## Ga7P4AsSb2 (space group No. 8)
DFT-HSE06 results
calculated max. energy gap near EF: 1.188 eV
calculated ε(lowest unoccupied) − ε(highest occupied): 1.188 eV

## stannite-type Cu2CdSiTe4, tantalum at the cadmium position (Ta_{Cd}), x_Ta = 12.5%
DFT-PBEsol results
calculated max. energy gap near EF: 0.298 eV
calculated ε(lowest unoccupied) − ε(highest occupied): 0.000 eV

## Mg3Ir2PdIn3 (space group No. 189)
PET-OMat-S (machine-learned potential) results
elastic modulus C44: 43.81 GPa
polycrystalline Poisson's ratio ν (Hill average): 0.329
longitudinal wave velocity of the polycrystalline aggregate: 4.021 km s⁻¹
transverse acoustic velocity vT in polycrystalline form: 2.032 km s⁻¹
elastic Debye temperature θD: 256.2 K

## Hf2Au8Zn (space group No. 71)
PET-OMat-S (machine-learned potential) results
ΔEf: -0.37 eV atom⁻¹

## Lu2O2Se (space group No. 164), (11-20) face, 5.6 Å thick layer
TM results
ionization potential: 4.33 eV

## Ca2Pt2GaSn3 (space group No. 8), (0 1 0) face, 8.7 Å thick layer
DFT-PBEsol results
workfunction: 3.95 eV

## SrZn2F6 (space group C2/m)
DFT-PBEsol results
remark: doubtful
hole eff. mass (directional harmonic avg.): 5.277 mₑ

## BeCdSe2 (space group No. 122), neutral missing beryllium atom (v_{Be}), 32-atom simulation cell
DFT (LDA) results
highest spin moment of any atom: 0.003 Bohr magnetons